DFT results

According to r2SCAN+rVV10, the (010) BiGaO$_{3}$ surface (Pmc2$_{1}$) (11.8 Å thick layer) has an EA of 3.70 eV.

According to DFT-HSE06, the (010) ThZrTiO$_{6}$ surface (Cm) (7.8 Å thick layer) has a computed bandgap energy of 5.05 eV.

At the optB88-vdW level, a sheet of CaSn$_{2}$S$_{5}$ (Pmmn) (1 layer thick) shows an IP of 6.54 eV.

At the DFT-HSE06 level, the (100) surface of Ti2TaMo6 (C2/m) (7.7 Å film) shows an electronic DOS in a window of about ±0.2 eV centered on the Fermi energy of 0.729 states/eV per atom.

According to DFT-HSE06, BaAg$_{2}$SiSe$_{2}$Te$_{2}$ (C2) has a minimum distance between any two atoms of 2.270 Å.

According to DFT-HSE06, TaNb$_{2}$Ru$_{5}$ (Pbam) has an electronic DOS in a window of about ±0.4 eV centered on the Fermi energy of 0.326 states/eV per atom.

According to DFT-PBEsol, a neutral vacancy on the Pd sublattice (site 3 of 3) in Lu$_{3}$Pd$_{4}$ (R$\bar{3}$) (Lu-rich case, periodic cell with 28 atoms) has a ΔE$_{f}$ of 0.21 eV.

At the DFT-PBEsol level, a neutral P vacancy in SrLaPSe (R3m) (28-atom cell) (remark: doubtful) shows a largest on-site spin moment of 0.017 μ_B.

At the DFT-r2SCAN level, a Ga substitutional on In in ScInMn$_{2}$O$_{6}$ (R3) (1-in-4 replacement) shows an a-axis lattice constant of 5.203 Å, a lattice parameter c of 13.93 Å, a doped-site bond distance d$_{avg}$, averaged over the 6 nearest neighbours of 2.059 Å and a lattice volume change on a per-atom basis of -1.512 %.

According to DFT-r2SCAN, a neutral Al vacancy (site 3 of 4) in ScAlN2 (Pm) (32-atom cell, from the pure elements) (remark: doubtful: the cell, or its vacuum, may be too small for this result) has a ΔE$_{f}$ of 8.72 eV.

According to DFT-HSE06, the (010) Sc$_{3}$TaNb$_{2}$C$_{6}$ surface (C2/m) (4.8 Å thick layer) has a workfunction of 3.91 eV.

At the DFT-HSE06 level, the (010) Sc$_{5}$TiAs$_{6}$ surface (C2/m) (5.7 Å thick layer) (remark: doubtful: it includes the strain energy of another functional's geometry) shows a surface energy per unit area of 1.50 J/m^2.

According to r2SCAN+rVV10, a Fe substitutional on Co (3-fold site) in Rb$_{5}$Co$_{2}$O$_{4}$ (P$\bar{1}$) (1-in-8 replacement) (remark: doubtful: it includes the strain energy of another functional's geometry) has a substitution energy E$_{sub}$ of -0.49 eV.

According to HISS, WMo2S3Te3 (Cm) has a computed direct band gap of 1.377 eV and a directionally averaged hole effective mass (harmonic mean) of 0.777 mₑ.

According to DFT-r2SCAN, the (100) TiNbGe surface (P4/nmm) (10.8 Å thick layer) has a computed bandgap energy of 0.00 eV.

At the r2SCANh level, a neutral O vacancy (next to 2 Ge and 1 Sc) in Sc4GeO8 (C2/m) (26-atom cell) shows a computed largest spacing between adjacent energy levels near the Fermi level of 3.403 eV and a computed occupied-unoccupied gap of 3.403 eV.

According to r2SCAN+D3(BJ), the (100) Pd$_{8}$InAl$_{2}$ surface (C2/m) (12.9 Å thick layer) (remark: doubtful: it includes the strain energy of another functional's geometry) has a surface energy per unit area of 2.14 J/m^2.

At the DFT-PBEsol level, a neutral vacancy on the Hf sublattice (site 1 of 2) in TiHf$_{2}$NbO$_{8}$ (P1) (relative to the pure elements, supercell of 36 atoms) (remark: doubtful) shows a ΔE$_{f}$ of 6.52 eV.

At the HSEsol level, a S substitutional on O (site 2 of 2) in KSrNb$_{2}$O$_{6}$ (Cmmm) (1-in-18 replacement) shows an electronic DOS in a window of about ±0.4 eV centered on the Fermi energy of 0.150 states/eV per atom.

According to DFT-PBEsol, the (110) Ru$_{4}$RhPt$_{3}$ surface (P4mm) (7.6 Å thick layer) has a computed bandgap energy of 0.00 eV.

At the BEEF-vdW level, the (110) inverse Heusler Fe$_{2}$CoSi surface (F$\bar{4}$3m) (3.9 Å thick layer) (remark: doubtful: it includes the strain energy of another functional's geometry) shows a surface energy per unit area of 2.29 J/m^2.

At the r2SCAN+D4 level, the (010) Al$_{5}$NAs$_{4}$ surface (Cm) (5.8 Å thick layer) shows an EA of 4.70 eV.

At the DFT-HSE06 level, a (010) film of PdZn5 (about 12 Å thick, with Cd for the outermost Zn) shows a computed bandgap energy of 0.00 eV.

At the MACE-MPA-0 (machine-learned potential) level, a neutral Ni antisite on the As site in NiZnAs (F$\bar{4}$3m) (relative to the pure elements, supercell of 24 atoms) shows a ΔE$_{f}$ of 1.31 eV.